Computed values

Crystal  Symmetry  Case  Method  Electron work function [eV]
Y4ScRh5(001) surface  P4/mmm, No. 123  outermost layer half a layer of Y, subsurface Rh, Y, Rh, Y, Rh and Y  r²SCAN  2.26
W3NiB3(130) surface  Cmcm, No. 63  outermost layer 2 B, subsurface W2B  r²SCAN  4.97
La2Co2Ga2C(001) surface  C2/m, No. 12  outermost layer La, subsurface Ga  r²SCAN  2.62
MnP-type ruthenium monophosphide(101) surface  -  outermost layer P, subsurface P and Ru  r²SCAN  5.17
CaPd3V4O12(211) surface  Im-3, No. 204  outermost layer O, subsurface O  r²SCAN  4.94
TbAg2In(111) surface  Fm-3m, No. 225  outermost layer half a layer of Ag, subsurface Tb  r²SCAN  3.44
La6Sb5Te(131) surface  C2/m, No. 12  outermost layer La6Sb5Te, subsurface La6Sb5Te  r2SCAN+rVV10  3.45
cubic perovskite strontium cobaltite(100) surface  -  outermost layer CoO2, subsurface SrO  r²SCAN  6.19